Simulation summary

- SrMo₂O₅(SeO₃)₂ (P1̄, no. 2): HSE06 hybrid DFT formation enthalpy -1.7 eV per atom
- stannite Cu₂ZnSiS₄: HSE06 hybrid DFT calculated electronic band gap 2.5 eV [expt.: Cu2ZnSiS4 (orthorhombic, wurtzite-derived, Pmn21): band gap = 2.94 eV]
- (110)-oriented CaB₁₂ surface (Fm3̄m, no. 225): r2SCAN+rVV10 E_vac − EF 3.8 eV
- CaZn₂Sb₂ (P3̄m1, no. 164): r2SCAN meta-GGA calculated density 5.40 g/cm3, energy above the convex hull of competing phases -43 meV per atom, cohesive energy Ec 2.59 eV per atom
- CdO (Fm3̄m, no. 225): HSE06 hybrid DFT calculated smallest direct gap 2.27 eV [expt.: smallest direct gap = 2.3 eV (rocksalt, optical band gap)]
- (100)-oriented Ti₄V₃Mn₅ surface (Amm2, no. 38): r2SCAN meta-GGA E_surf 2.6 J m-2
- Ca₃As₂ (R3̄c, no. 167): r2SCAN meta-GGA shear modulus 18 GPa, Young's modulus E 48 GPa
- Sr₄Mg₃Au (P4/mmm, no. 123): r2SCAN meta-GGA net magnetic moment μ 0.0 Bohr magnetons per atom